First-principles data

protolytic ligand substitution of HfCl4(g) with CH3C(O)OH(g) that produces Hf(CH3C(O)O)Cl3(g) and releases HCl(g) by ωB97M-V//ωB97X-D3(BJ) (remark: this method missed its lab check on activation energies) => enthalpic barrier at 298 K from infinitely separated reactants along the singlet reaction path -13.1 kJ mol⁻¹